Calculated properties

Within r2SCAN+rVV10, F-43m ZnSe(100) on Pnma LaYO3(100) is found to have a work of separation of 0.92 J/m², a shortest distance across of 1.92 Å and an interface dipole of 1.41 eV. Ru(0001) on OsB2(110) was studied in r2SCAN+rVV10, where its spacing equals 1.78 Å. Within r2SCAN+rVV10 with HSE06 band edges, GaGeTe on GaS is found to have an electron barrier from the lower sheet into the upper of -0.196 eV. Within r2SCAN, crystalline Mo3YN4 on amorphous ZrO2 with 4.5 O/nm² between them (remark: a learned potential made the glass) is found to have a work function of the parted electrode of 4.710 eV. Within r2SCAN+rVV10, R3m GeTe(11-20) on Fm-3m Xe(110) is found to have a work of separation of 0.19 J/m², a shortest distance across of 3.77 Å and an interface dipole of 0.37 eV. Ni2Si on SiGe(001) was studied in r2SCAN, where its interface energy equals 1.24 J/m². Within r2SCAN with HSE06 band edges, Ni5Ga3 on GaN(0001) (remark: this method failed its lab check) is found to have an electron barrier of 0.98 eV and a hole barrier of 2.17 eV. Within r2SCAN, a Pd2As/ZnO(000-1) stack is found to have an interface energy of 1.23 J/m². Within r2SCAN+rVV10, Cmc21 Mg2PN3(100) covered by Pm-3m YAg(100) is found to have a shortest distance across of 2.29 Å and an interface dipole of 1.73 eV. Within r2SCAN+rVV10, W(110) on KCl(001) (rock salt structure) is found to have a spacing of 2.84 Å. a P4/nmm SmSF(001)/R-3m CuRhO2(01-12) junction was studied in r2SCAN+rVV10 with HSE06 band edges (remark: 4f levels left out), where its valence offset (film less substrate) equals -0.97 eV and its conduction offset (film less substrate) equals -1.22 eV. Within r2SCAN+rVV10 with HSE06 band edges, a P21/m In6S7(001)/Fddd RuAl2(001) junction is found to have a valence offset (film less substrate) of -0.78 eV and a conduction offset (film less substrate) of -0.67 eV.